Calculated properties

Pd4Fe3Pt5Co4Ni4 (space group I4mm) was studied in PET-OMat-S (machine-learned potential), where its bulk modulus equals 182 GPa.
Within DFT (r2SCAN), WCo₂Ni (space group I4/mmm, tetragonal) is found to have a bulk modulus of 293 GPa.
Within PET-MAD-S 1.6 (machine-learned potential), Ba₆SrCa₅Mg₄ (space group C2/m, monoclinic) is found to have a bulk modulus of 13 GPa.
La3YSb4 (space group Cmmm) was studied in PET-OMat-S (machine-learned potential), where its bulk modulus equals 51 GPa.